Calculated properties

| formula | symmetry | functional | result |
|---|---|---|---|
| CdSb | Pbca | rev-vdW-DF2 | C33 67.0 GPa; C44 12.0 GPa; C66 19.2 GPa |
| LiBa$_4$Ga$_5$Se$_{12}$ | P$\bar{4}$2$_1$c | r²SCAN+rVV10 | heat of formation -1.44 eV per atom |